DFT results

r²SCAN+rVV10 gives initially clean Al(110) after adsorption of 26.7 H atoms per nm² (A = 0.90 nm² per surface cell) (remark: a rebuilt layer, which a real surface needn't reach; from a provisional projection) a mean Al–Al back-bond ICOHP before modification (intact bonds, lifted surface Al bonded to 6 added H) of -2.69 eV and an average back-bond ICOHP after modification (intact bonds to Al only, lifted surface Al coordinated to 6 added H) of -1.14 eV.

r²SCAN+rVV10 predicts that a reorganized amorphous Al₂O₃ surface with OH termination after HF adsorption to a coverage of 7.2 nm⁻² (A = 1.11 nm² per surface cell) (remark: a rebuilt layer, which a real surface needn't reach; from a provisional projection; one patch of a glass that a learned potential made) has an initial-state average ICOHP of the back bonds to Al left unbroken, for surface O that gains 1 added H neighbours of -5.38 eV and a post-modification mean ICOHP of surviving back bonds to Al at surface O bonded to 1 added H of -5.46 eV.

r²SCAN+rVV10 predicts that AlN(10-10), with one F on each top Al and one H on each top N, after adsorbing 4.3 HF per nm² (0.93 nm² cell) (remark: a rebuilt layer, which a real surface needn't reach; from a provisional projection) has an initial-state average ICOHP of the back bonds to Al left unbroken, for surface N that gains 1 added H neighbours of -5.67 eV and a post-modification mean ICOHP of surviving back bonds to Al at surface N bonded to 1 added H of -5.59 eV.

r²SCAN+rVV10 gives bare NiAl(110) following sulfur adsorption, 8.7 × 10¹⁴ cm⁻² S added (A = 0.92 nm² per surface cell) (remark: a rebuilt layer, which a real surface needn't reach; from a provisional projection) an initial-state average ICOHP of the back bonds to Al left unbroken, for surface Ni that gains 2 added S neighbours of -1.55 eV and a post-modification mean ICOHP of surviving back bonds to Al at surface Ni bonded to 2 added S of -1.28 eV.